First-principles data

| Crystal | Symmetry | Case | Theory | CBM depth below vacuum [eV] |
|---|---|---|---|---|
| Ga$_2$AlP$_3$ | P3m1 | (11-20) surface, 3.8-Å-thick slab | MS2 | 3.72 |